DFT results

InB₃N₄(11-20) surface (P3m1, trigonal), 4.1 Å thick layer by hybrid DFT (HSE06) → nearest-neighbor distance averaged over all atoms 1.562 angstrom, height difference between the highest and lowest nuclei in the film 3.546 angstrom, minimum atomic pair distance r_min 1.419 angstrom
CoPt₃Se₈ (R-3m, rhombohedral), freestanding sheet, 1-layer-thick film by DFT (PBEsol) → vacuum work function 5.49 eV
Ir₇Al (Fm-3m, cubic), neutral iridium-on-aluminum antisite defect, 32-atom simulation cell by optPBE-vdW → density of electronic states g(E) within roughly 0.4 eV on either side of the Fermi level 0.879 states/eV per atom
Ir₂Si(111) surface (Fm-3m, cubic), 12.9 Å thick layer by DFT (PBEsol) → vacuum work function 5.30 eV
Ca₃InGa(001) surface (Cmcm, orthorhombic), 10.5 Å thick layer by hybrid DFT (HSE06) (remark: doubtful: it includes the strain energy of another functional's geometry) → surface energy per unit area 0.62 J/m2
In₇GaSe₈, neutral selenium-on-indium antisite defect (site 1 of 3) in a sheet, 32-atom simulation cell by hybrid DFT (HSE06) (remark: doubtful) → ionisation energy 6.48 eV
BaPtZn (P6₃/mmc, hexagonal), rubidium at the barium position, 1/8 substitution by r²SCAN+SOC (remark: doubtful) → density of electronic states g(E) within roughly 0.4 eV on either side of the Fermi level 0.335 states/eV per atom
CaRh₆As₄ (P-6m2, hexagonal) by HSE03 → density of electronic states g(E) within roughly 0.4 eV on either side of the Fermi level 0.374 states/eV per atom
Zr3CoSi2 (Pnma), (100) surface, 10.5 Å film by DFT (r2SCAN) → nearest-neighbor distance averaged over all atoms 2.485 angstrom, height difference between the highest and lowest nuclei in the film 9.968 angstrom, minimum atomic pair distance r_min 2.266 angstrom
SrSn₂Te₃ (Pmc2₁, orthorhombic) by DFT (r2SCAN) → volume 34.4 A^3/atom
Rb₂Na₄AsP (Pmm2, orthorhombic) by DFT (PBEsol) → bulk modulus B 16 GPa
Sr₃In₄Al₂(010) surface (C2/m, monoclinic), 7.3 Å thick layer by r²SCAN+D3(BJ)-ATM → surface energy per unit area 0.89 J/m2
RuAl₅ (I4/mcm, tetragonal), platinum at the ruthenium position, 1/8 substitution by r²SCAN+D3(BJ)-ATM → substitutional energy -1.04 eV
TiCo₂Ga₃ (Cmcm, orthorhombic) by hybrid DFT (HSE06) → theoretical bandgap 0.00 eV
Ag₃PSe₄ (Pmn2₁, orthorhombic), gold at the phosphorus position, 1/4 substitution by DFT (r2SCAN) → substitutional energy 2.03 eV
Cd₂HgSSe₂(010) surface (Cmc2₁, orthorhombic), 3.7 Å thick layer by hybrid DFT (HSE06) → surface energy per unit area 0.19 J/m2